First-principles data

Within r2SCAN, from the optical spectrum, Ir3Te2Se6 (R-3) is found to have a ħω_p (Drude) of 2.36 eV.
Within r2SCAN, from the optical spectrum, Y3Ge4 (Cmcm) is found to have a ħω_p (Drude) of 3.08 eV.
Co₃Al₂B₂ (#10) was studied in r2SCAN, from the optical spectrum, where its ħω_p (Drude) equals 3.00 eV.
Within r2SCAN, from the optical spectrum, Fe₈Ir (#139) is found to have a ħω_p (Drude) of 5.29 eV.
Within r2SCAN, from the optical spectrum, ScPdGe (P-62m) is found to have a ħω_p (Drude) of 3.71 eV.
Within r2SCAN, from the optical spectrum, FeCo3 (Fm-3m) is found to have a ħω_p (Drude) of 8.13 eV.
TiTaC2 (P4/mmm) was studied in r2SCAN, from the optical spectrum, where its ħω_p (Drude) equals 6.43 eV.
Hf4TiN4 (I4/m) (wavelength: 633, thickness: 10) was studied in PBEsol, from the optical spectrum, where its ħω_p (Drude) equals 3.68 eV.